Calculated properties

Crystal & Symmetry & System & Method & Remark & Surface energy [J/m2] \\
\hline
Co₄NiCu₂ & R3m, No. 160 & (112̄0) slab, 6.1 Å thick film & DFT (PBEsol) & - & 2.58 \\
Ca₃PdZn₈ & C2/m, No. 12 & (100) slab, 13.1 Å thick film & MACE-MPA-0 (machine-learned potential) & - & 0.76 \\
CsNa₂F₃ & Immm, No. 71 & (010) slab, 9.1 Å thick film & r2SCAN+SOC & - & 0.34 \\
SrMg₂PtIn & I4mm, No. 107 & (100) slab, 10.9 Å thick film & DFT (PBEsol) & - & 0.85 \\
CoCuSnBi & P3m1, No. 156 & (112̄0) slab, 6.1 Å thick film & DFT (PBEsol) & - & 1.14 \\
Co₆Ga₅Al & Cmmm, No. 65 & (010) slab, 18.1 Å thick film & PET-OMat-S (machine-learned potential) & - & 1.37 \\
TaRu & Cmmm, No. 65 & (110) slab, 9.0 Å thick film & DFT (PBEsol) & - & 2.37 \\
Li₂NbF₆ & P3̄1m, No. 162 & (112̄0) slab, 9.9 Å thick film & DFT (LDA) & doubtful: it includes the strain energy of another functional's geometry & 1.25 \\